Within HSE06+D3, AgTlBr2Cl2 (space group Cm) is found to have a mean bond length between the Ag site and its 6 nearest neighbours of 2.835 Å.

AgGaOS (space group P21/c) was studied in r2SCAN, where its mean bond length between the Ag site and its 6 nearest neighbours equals 2.793 Å.